Calculated properties

Crystal & Space group & Case & Theory & Remark & Result \\
\hline
Co2AgCu & R-3m & - & PBEsol & - & bulk modulus B0 174 GPa \\
Sc3PdGe3 & C2/m & (001) face, 12.3 Å film & PBEsol & - & DOS within ~0.2 eV of EF 0.856 states/eV per atom \\
TiTaFeCo & F-43m & - & PBEsol & - & DOS within ~0.4 eV of EF 0.942 states/eV per atom; spin polarisation near the Fermi level 27.09 %; largest atomic spin magnetic moment 1.032 μ_B \\
YScZn6 & P4/mmm & - & r2SCAN+SOC & - & DOS within ~0.4 eV of EF 0.281 states/eV per atom \\
Ni2AuSn4 & R-3m & (11-20) face, 10.5 Å film & WC & doubtful: it includes the strain energy of another functional's geometry & surface formation energy 0.9 J/m2 \\
Ba2WInO6 & Fm-3m & La incorporated on the Ba sublattice, 1 in 8 & SG4 & doubtful: it includes the strain energy of another functional's geometry & substitutional energy 0.6 eV \\
CsNa2TaS4 & I-42m & (100) face, 3.6 Å film & HSE06 & - & calculated band gap Eg 3.2 eV \\
CdSiSbAs & I212121 & - & SevenNet-l3i5 (machine-learned potential) & - & VRH shear modulus G 15.13 GPa; Hill Young's modulus EH 40.86 GPa; maximum zone-centre vibrational frequency of the computational cell 310.8 cm-1; ΔH_mix relative to CdSiAs2 (I-42d) and CdSiSb2 (I-42d) 33.66 meV per atom; Poisson's ratio (Hill) 0.350; aggregate compressional wave velocity VP 3.620 km/s \\
Ag2GaAlSe4 & I-4 & neutral antisite Ag on the Al sublattice, 32-atom cell, from the pure elements & r²SCAN & - & formation energy E_f 3.5 eV \\
KSnBr3 (potassium tin tribromide) & Cmcm & - & PBEsol & without LO-TO splitting & highest phonon wavenumber at q = 0 (without LO–TO splitting) 145 cm-1 \\
Zr4AsN2S & P-6m2 & (11-20) face, 5.1 Å film & PBEsol & - & surface formation energy 1.8 J/m2 \\
La2NiCuGe2 & P-6m2 & (11-20) face, 8.3 Å film & HSE06 & - & WF 3.8 eV \\
Nb6WAl & Pm-3 & neutral W vacancy, 32-atom cell & HSEsol & - & DOS within ~0.4 eV of EF 0.733 states/eV per atom \\
Pd3TeS2 & R32 & - & r²SCAN & - & crystal density 7.785 g/cm3; mean nearest-neighbour (NN) spacing 2.548 angstrom; cell length a 6.617 angstrom; lattice parameter c 17.25 angstrom; average bond length from Te to its 6 closest atoms 2.706 angstrom; average bond length from S to its 6 closest atoms 2.601 angstrom \\
Mg2AgGeTe4 & I-42m & - & r²SCAN & - & cell length a 6.513 angstrom; lattice parameter c 12.57 angstrom \\
Rh5Sn & Cmmm & neutral Rh vacancy (site 3 of 3), 36-atom cell & LDA & - & DOS within ~0.4 eV of EF 1.239 states/eV per atom \\
Na3Mn2SbO6 & C2/m & Zn incorporated on the Mn sublattice, 1 in 6 & r2SCAN+rVV10 & - & calculated largest gap near EF 1.130 eV; calculated energy gap between occupied and unoccupied states 1.130 eV \\
ScNi8P2 & C2/m & (001) face, 13.4 Å film & HSE06 & - & WF 4.6 eV \\
Sr2IrGa2 & C2/m & - & PBEsol & - & mean atomic volume 25 A^3/atom \\
LaY3As4 & Cmmm & neutral La interstitial, 32-atom cell, from the pure elements & HSE06 & doubtful: it includes the strain energy of another functional's geometry & formation energy E_f 3.5 eV \\
Co7Ni2Cu & P3m1 & Ru incorporated on the Co sublattice (site 4 of 7), 14.3% Ru & r²SCAN & - & cell length a 2.514 angstrom; lattice parameter c 20.41 angstrom; average nearest-neighbor distance at the 12-coordinate dopant site 2.547 angstrom; volume change per atom 4.102 % \\
ScAlGe & C2/m & (100) face, 12.3 Å film & r²SCAN & - & surface formation energy 1.0 J/m2 \\
Ta4CoSi & I422 & neutral antisite Ta on the Si sublattice, 24-atom cell & optB86b-vdW & - & DOS within ~0.4 eV of EF 0.861 states/eV per atom \\
Sn3PtS8 & P2/m & ultrathin sheet, 2 layers & rev-vdW-DF2 & - & ionisation energy 6.5 eV \\